DFT results

When HoY4N5 (I4/mmm, tetragonal) is calculated with DFT (r2SCAN) (remark: 4f levels left out), the energy above the convex hull is 1 meV per atom and the crystallographic density Dx is 6.72 g/cm³.
We ran r²SCAN+U+rVV10 on WF5 (C2/c) and found that its electron effective mass along [101] is 1.9 m₀.
We ran r²SCAN+rVV10 shifted to the HSE06 gap on Cs2TiSeS2 (Cmcm, orthorhombic) and found that its refractive index n along [100] at λ = 589 nm is 2.29, its index of refraction along b at a wavelength of 589 nm is 2.47 and its RI at 589 nm (along c) is 3.13.
We ran r²SCAN shifted to the HSE06 gap on Ag2TiF8 (P-3m1, trigonal) and found that its static index of refraction (electronic only) is 2.22, its high-frequency dielectric constant is 4.94, its index of refraction at 589 nm is 2.75, its zero-frequency electronic birefringence Δn(0) is 1.302, its birefringence at 589 nm is 2.267 and its Abbe coefficient is 1.6.